crystal	symmetry	case	method	remark	result
rutile cell of 16 TiO2 formula units with substitution of 1 La for Ti and 1 Cl for O	-	space group Cm, lowest-energy configuration sampled, fully relaxed at zero pressure, a ≤ b in the parent rutile frame	PBEsol on r²SCAN+rVV10 geometries	this method missed its lab check; the rutile cell can't hold a distortion that may lower it; its symmetry isn't settled	optical permittivity along a 6.31; optical permittivity along b 6.31; optical permittivity along c 7.62
3C-SiC	F-43m, cubic	vanadium interstitial, in the lowest-lying minimum on its diffusion path	r2SCAN meta-GGA	a rival form or path lies close; not checked against measurements	relaxation volume (charge +2, Fermi level at the valence band top) 14.4 Å³; relaxation volume (charge +2, Fermi level at the conduction band bottom) 13.5 Å³
diffusion of the pair of substitutional C and a vacancy on Si sites along the (113) twin boundary in C54 TiSi2	-	with a the shortest axis and c the longest	GGA-PBEsol	not checked against measurements; may depend on the cell's width	segregation energy from the same defect in bulk TiSi2 (negative if bound) -2.57 eV
Mo((CH3)3CN)2Cl2 adsorbed on Mo(110) precovered with 11.4 H per nm²	-	surface cell area 1.75 nm²	rev-vdW-DF2	-	net Bader charge on the adsorbate -1.58 e; work function change on adsorption -0.82 eV; highest harmonic wavenumber of the adsorbate 3051 cm-1
amorphous Ga-Zn oxide (Ga:Zn = 1:2)	-	O atom (neighbours Zn at 1.92 Å (which has 3 O), Zn at 1.93 Å (4 O), Zn at 1.95 Å (4 O), Zn at 2.08 Å (5 O); 3.52 Å from the defect) at an O vacancy holding one H (charge 0; as H on metal; the missing O was bonded to 1 Ga and 3 Zn; nearest metals Zn at 1.7 Å, Zn at 2.0 Å, Zn at 2.1 Å, Ga at 2.2 Å and Zn at 3.3 Å)	HSE06 on r²SCAN geometries	not checked against measurements; a learned potential made the glass; this form is never the stable one in HSE06	isotropic ¹⁷O hyperfine coupling -50.9 MHz; principal ¹⁷O hyperfine value (smallest in size) -41.4 MHz; principal ¹⁷O hyperfine value (middle in size) -41.8 MHz; principal ¹⁷O hyperfine value (largest in size) -69.6 MHz
cubic Sc2O3	Ia-3	Mg on Sc's site, on the Sc site with 6 O neighbours at a mean 2.12 Å, net spin 1 μB at charge 0 and 0 μB at charge -1, in a metastable form at charge -1	HISS + one-dimensional multiphonon theory with HSE06 coupling	the same atoms are lower as another defect; the carrier changes its orbital on the way; from an extrapolated curve; near or past the s-wave limit, so it only shows fast capture; such values missed their lab check badly, and real capture can be far faster	direct multiphonon capture cross-section at 300 K (hole capture at charge -1) 2.3e-13 cm²
180° domain wall on (010) in ferroelectric orthorhombic Pca2_1 ZrO2 with Sc substituted for Zr at the wall	-	defect at (0, 0, 0) of the nonpolar prototype cell, charge state -1, one per 54 Å² of a Pbca-type wall that reverses the tetragonal pattern and keeps polar-layer registry	r²SCAN+rVV10	not checked against measurements; uncorrected for its images' field, which can attract the wall	binding energy to the wall (positive if they attract) 0.017 eV; size of its energy difference between the two domains 0.001 eV
wurtzite AlN	P63mc	interstitial Co, charge -1	PBEsol (partly with r²SCAN force constants) + T-matrix	not checked against measurements; the defect's scattering is probably a little low; a charged defect's resonance can depend on the cell's size; from a small supercell, whose images affect the defect strongly	lowest resonant phonon-scattering frequency (sharp or broad, from the scattering phase shifts) 4.6 THz
reaction Al(N(CH3)2)2(iPr-amd)* → Al(N(CH3)2)2* + iPr-amd* on Al-terminated Ni2Al3(10-11)	-	iPr-amd: N,N'-diisopropylacetamidinate	harmonic transition-state theory on RPBE//rev-vdW-DF2	-	log10 of the forward rate constant in s⁻¹ (200 °C) -3.0; log10 of the forward rate constant in s⁻¹ (300 °C) -0.3; log10 of the forward rate constant in s⁻¹ (400 °C) 1.7; log10 of the backward rate constant in s⁻¹ (300 °C, per site at unit coverages) -8.6; log10 of the reaction probability per collision from the gas (300 °C) -21.7
amorphous In-Ga oxide (In:Ga = 2:1)	-	In atom (bonded to 6 O at 2.13 to 2.32 Å), defect-free, quenched sample 5	r2SCAN meta-GGA	such values missed their lab check, which had only other elements; a learned potential made the glass	quadrupole coupling C_Q of ¹¹⁵In 269 MHz; field-gradient asymmetry η 0.62
amorphous GeS2	-	one Cl2 molecule, at one cell's lowest site, centred 3.15 Å from the nearest atom of the undisturbed glass, closest contact Cl to S 3.07 Å	PBE0-D3(BJ) on r²SCAN+rVV10 geometries	not checked against measurements; a learned potential made the glass; for the intact gas, which may also react with the glass	solution energy (from the free gas, negative if bound) -0.51 eV
interstitially incorporated Mg in amorphous Cu50Zr50	-	relaxation started from the biggest holes in the network, averaged over sites	r2SCAN meta-GGA	not checked against measurements; a learned potential made the glass	solution energy (against bulk Mg) 0.82 eV; solution energy at the easiest hop's saddle (against bulk Mg) 1.55 eV
gaseous ScH(NMe2)2	-	name: bis(dimethylamido)hydridoscandium	binary-encounter-Bethe (BEB) theory on G0W0 levels//ωB97X-D3(BJ)	not checked against measurements	total electron-impact ionization cross section at 70 eV 22.3 Å²; total electron-impact ionization cross section at 100 eV 21.5 Å²; total electron-impact ionization cross section at 200 eV 16.9 Å²; total electron-impact ionization cross section at 500 eV 9.90 Å²; total electron-impact ionization cross section at 1000 eV 5.99 Å²
rutile GeO2	P42/mnm	Tc on Ge's site, charge -1, spin 1, about D2h symmetry, nucleus: O with 3 Ge at 1.85 to 1.93 Å, 3.47 Å from the atom with the most spin, mean of 4 alike	HSE06 hybrid DFT	-	isotropic ¹⁷O hyperfine coupling a -0.72 MHz; axial ¹⁷O hyperfine coupling b (A∥ = a + 2b) -0.27 MHz; quadrupole coupling eQVzz/h of ¹⁷O 7.96 MHz; field-gradient asymmetry η 0.02; net spin on the atom (in its Voronoi cell) 0.000 electrons
ferroelectric orthorhombic HfO2	-	C incorporated on the O sublattice, 3-coordinate O site, mean O–Hf bond length 2.10 Å, spin-only moments 0 μB (charge 0) and 1 μB (charge -1), charge -1 in a higher-lying local minimum	HSE06 hybrid DFT	a lower electronic state was found; such energies were too low in their lab check	vertical photoionization energy (electron release from charge -1) 4.30 eV; vertical emission energy if radiative (hole capture at charge -1) 1.79 eV
[Pb(C6H4O2)(OH)]⁻ dissolved in water	-	trigonal pyramidal, singlet, ligand bound by 2 phenolic O; ligand, in any protonation state: catecholate	ωB97M-V/SMD//B3LYP-D4 with 12 explicit outer waters	-	total intrinsic atomic orbital charge on the outer waters -0.50 e
the reaction Al(dmap)Cl2* → AlCl2* + dmap* on Al/Cu-terminated η2-CuAl(001) (axes b < c < a)	-	dmap: 1-dimethylamino-2-propoxide	optB88-vdW//rev-vdW-DF2	the same calculation in rev-vdW-DF2 missed its lab check; the surface itself rearranges; DFT didn't follow the whole path	activation barrier from the adsorbed reactant 0.93 eV; energy of the transition state relative to the gas-phase reactant -1.17 eV
clean (0001) surface of β-Si3N4	-	F atom (bonded to C; one of 3 alike) of intact adsorbed CF4, coverage = 0.67/nm2	r²SCAN ΔSCF on r²SCAN+rVV10 geometries	its lab check passed, but had no case like this; the surface is metastable, as it has a lower form; at best metastable, as a reacted form is lower; less sure, as electrons probably drifted into a level that the hole pulls down	core-level F 1s binding energy (from the vacuum level of the adsorbate-free surface, calibrated to one measured line) 695.81 eV
ordered Ga0.75Al0.25P	P-43m, cubic	B incorporated on the Ga sublattice, ordered phase of the alloy	HSE06 hybrid DFT	-	only stable charge 0.00 e
gaseous Co(SiHCl2)Cl	-	-	r²SCAN-D4//ωB97X-D3(BJ)	a ground state's spin is unsure	energy of the doublet relative to the quartet -8.5 kJ/mol
thermal AB-cycle ALD of RuAl (A = RuH2(PF3)4, B = AlH(CH3)2) on Al/Ru-terminated RuAl(110)	-	doses: 10 Pa for 2 s then 100 Pa for 10 s, with 5 s purges	a mean-field microkinetic model on RPBE//rev-vdW-DF2 (worse than guessing on published processes)	this model missed its lab check; growth from the precursor alone may be false; no growth of RuAl, with solid C favoured; that may be false, as this functional puts deposition too far uphill	net Al growth per cycle (400 °C) 0.00 atoms/nm²; net Ru growth per cycle (400 °C) 0.00 atoms/nm²
loss of one O atom from adsorbed RuO4 to the Ru(10-15) surface, leaving RuO3* and O*, at a hydrogen precoverage of 14.8 atoms per nm²	-	surface cell area 1.35 nm²	harmonic transition-state theory on r²SCAN+rVV10//rev-vdW-DF2	the same calculation in rev-vdW-DF2 missed its lab check on clean surfaces' barriers; the layer rearranges into a higher form than its reference, and a lower one may exist; the layer has a lower arrangement that the search missed; may be too fast, as any rise to the separated fragments isn't counted; further bonds break past the saddle	log10 of the forward rate constant in s⁻¹ (200 °C) 8.2; log10 of the forward rate constant in s⁻¹ (300 °C) 9.0; log10 of the forward rate constant in s⁻¹ (400 °C) 9.5
wurtzite GaN	P63mc	Ag on Ga's site, charge +1, spin 3/2, about C3v symmetry, nucleus: Ga with 4 N at 1.94 to 1.95 Å, 5.52 Å from the atom with the most spin, mean of 3 alike	PBEsol on HSE06 geometries	the isotropic part lacks core polarization	isotropic ⁶⁹Ga hyperfine coupling a -4.02 MHz; axial ⁶⁹Ga hyperfine coupling b (A∥ = a + 2b) 0.18 MHz
the aqueous cleavage of the Si-Si bond of SiH(SiH3)F-SiH3 (a cluster model of silicon) by OH⁻	-	3 further explicit waters, etchant at 1 mol/L, associative path	B3LYP-D4/C-PCM	this method missed its lab check	Gibbs energy rise at 25 °C (between the two points that set ωB97M-V's barrier) 33.7 kJ/mol